HSE06 gives the N_O–Si_Zr center in m-ZrO2 (remark: the host may rearrange around N_O(+3)) an E_bind (N_O (q = +3) + Si_Zr (q = 0) -> (N_O–Si_Zr) (q = +3), energy cost of separating the pair) of 2.58 eV.
PBE0 gives the C_O–Ga_In center in bixbyite In2O3 (space group Ia-3, No. 206) an E_bind (C_O (q = +2) + Ga_In (q = 0) -> (C_O–Ga_In) (q = +2), energy cost of separating the pair) of 1.15 eV.
HSE06 gives the Al_Y–Al_Y center in cubic Y2O3 (space group Ia-3, No. 206) (remark: the host may rearrange around Al_Y–Al_Y(+2)) an E_bind (Al_Y (q = +1) + Al_Y (q = +1) -> (Al_Y–Al_Y) (q = +2), energy cost of separating the pair) of 0.68 eV.
r2SCAN predicts that the Ta_Hf–H_i center in monoclinic HfZrO4 (space group Pc, No. 7) (ordered alloy) has an E_bind (Ta_Hf (q = +1) + H_i (q = +1) -> (Ta_Hf–H_i) (q = +2), energy cost of separating the pair) of -0.13 eV, an E_bind (Ta_Hf (q = +1) + H_i (q = -1) -> (Ta_Hf–H_i) (q = 0), energy cost of separating the pair) of 0.33 eV, an E_bind (Ta_Hf (q = 0) + H_i (q = -1) -> (Ta_Hf–H_i) (q = -1), energy cost of separating the pair) of 0.26 eV and an E_bind (Ta_Hf (q = -1) + H_i (q = -1) -> (Ta_Hf–H_i) (q = -2), energy cost of separating the pair) of 0.39 eV.